{"compound": "ZrPt2Se5Te", "space_group": "Cm, #8", "method": "evGW@r²SCAN", "calculated bandgap [eV]": 1.20}
{"compound": "BeS (beryllium monosulfide)", "space_group": "P-3m1, #164", "system": "-1% (0001) biaxial strain", "method": "HSE06+D3", "calculated bandgap [eV]": 4.63, "measured": "unstrained BeS (F-43m): band gap 5.5 eV"}
{"compound": "AgScSe2", "space_group": "I-42d, #122", "method": "r²SCANh", "calculated bandgap [eV]": 2.52}
{"compound": "TlLiCd3O4", "space_group": "Cm, #8", "method": "LDA", "calculated bandgap [eV]": 1.22}
{"compound": "Na2InGaSe4", "space_group": "I-4", "system": "at 0.5 GPa", "method": "PBE0-1/3", "calculated bandgap [eV]": 3.86}
{"compound": "ZrNi2Si2", "space_group": "I4/mmm", "system": "-0.75% uniaxial strain along [001]", "method": "PBEsol+DMFT", "calculated bandgap [eV]": 0.00}
{"compound": "AuAgIn2O4", "space_group": "P-6m2", "system": "at 4 GPa", "method": "r2SCAN", "remark": "doubtful: the gap is so narrow that the bands may be crossed or inverted", "calculated bandgap [eV]": 0.05}
{"compound": "Al2BPAs2", "space_group": "P3m1", "system": "+1% biaxial strain in the (0001) plane", "method": "LDA", "calculated bandgap [eV]": 0.35}
{"compound": "ordered In0.2Sc0.2Al0.6N", "space_group": "R3m, #160", "method": "PBEsol", "calculated bandgap [eV]": 1.55}
{"compound": "ordered In0.25Al0.75P0.5Sb0.5", "space_group": "P-4m2, #115", "system": "with the lattice vectors of InGa3P2Sb2", "method": "HSE06", "calculated bandgap [eV]": 1.70}
{"compound": "GeZr2O6", "space_group": "Cm, #8", "system": "with the lattice vectors of HfZr2O6", "method": "HSE06", "calculated bandgap [eV]": 3.88}
{"compound": "ordered Zr2PSe1.5S0.5", "space_group": "Pm, #6", "method": "rVV10", "calculated bandgap [eV]": 0.00}
{"compound": "ZnNbPt2", "space_group": "P4/mmm, #123", "method": "HSE06", "calculated bandgap [eV]": 0.00}
{"compound": "epsilon-titanium(II) oxide", "system": "+1.5% (0001) biaxial strain", "method": "LDA", "calculated bandgap [eV]": 0.00}
{"compound": "Lu3SeS2", "space_group": "P-3m1, #164", "method": "r2SCAN", "calculated bandgap [eV]": 0.00}
{"compound": "Pt5Pd", "space_group": "Cmmm, #65", "method": "HSE06", "calculated bandgap [eV]": 0.00}
{"compound": "BaZnO2", "space_group": "Cmcm", "system": "at 15 GPa", "method": "PBE0-1/3", "calculated bandgap [eV]": 5.78}
{"compound": "Be3CdSeTe3", "space_group": "R3m", "method": "DD-RSH-CAM", "calculated bandgap [eV]": 2.08}
{"compound": "ordered Mg0.5Hg0.5S", "space_group": "P-4m2, #115", "system": "1 GPa", "method": "GW (G0W0 from PBE)", "calculated bandgap [eV]": 2.09}
{"compound": "Hf2PtSe3Te3", "space_group": "Cm", "system": "-3% uniaxial strain along [010], other dimensions held", "method": "rVV10", "calculated bandgap [eV]": 0.15}
{"compound": "Ag2SnSb2", "space_group": "R-3m", "method": "HSE06", "calculated bandgap [eV]": 0.00}
{"compound": "Ti2Ni2GeSi", "space_group": "R3m", "system": "on the lattice of Ti2Pt2GeSi", "method": "PBEsol", "calculated bandgap [eV]": 0.57}
{"compound": "NaHgSe", "space_group": "C2/m, #12", "method": "DD-PBE0", "calculated bandgap [eV]": 2.30}
{"compound": "AgCdCl3", "space_group": "C2/m", "method": "DD-RSH-CAM", "calculated bandgap [eV]": 5.00}
{"compound": "Zn2CdSe3", "space_group": "Cmc2_1, #36", "method": "mTASK", "calculated bandgap [eV]": 2.73}
{"compound": "HgBeZn2S2Se2", "space_group": "P2, #3", "method": "GLLB-SC", "calculated bandgap [eV]": 2.08}
{"compound": "Cs2PdC2", "space_group": "P-3m1, #164", "method": "DSH", "calculated bandgap [eV]": 3.26}
{"compound": "ordered BaAl1.5Ga0.5O4", "space_group": "P1, #1", "method": "r2SCAN", "calculated bandgap [eV]": 4.38}
{"compound": "Ag2ZnSiO4", "space_group": "I-42m, #121", "method": "AM05", "calculated bandgap [eV]": 0.50}
{"compound": "BaLaPd2P2", "space_group": "P-3m1, #164", "system": "3 GPa", "method": "HSE06", "calculated bandgap [eV]": 0.00}
{"compound": "AgCu2Sn4", "space_group": "R-3m, #166", "method": "r2SCAN", "calculated bandgap [eV]": 0.00}
{"compound": "Ti4Zr4Bi3Sb", "space_group": "Amm2, #38", "method": "HSEsol", "calculated bandgap [eV]": 0.00}